Formula; Space group; Case; Method; Zero phonon line (hole capture at charge 0) [eV]; Relaxation energy (hole capture at charge 0) [eV]; Mean phonon energy (hole capture at charge 0) [meV]; Lower bound on the Huang Rhys factor (hole capture at charge 0); Classical barrier to nonradiative capture (hole capture at charge 0) [eV]; Emission peak if radiative (hole capture at charge 0) [eV]
Mg2SSe; R-3m, #166; Al incorporated on the Mg sublattice; r2SCAN with HSE06 band edges; 2.66; 0.60; 30; 20.2; 1.76; 2.06